compound  space group  theory  remark  energy of mixing ΔE_mix (reference states: CdO and MgO, both in space group Fm-3m) [meV/atom]
cubic ordered Mg0.25Cd0.75O  Pm-3m, no. 221  PBE+D3(BJ)  doubtful: the cell and its end members may not have kept one structure  90.22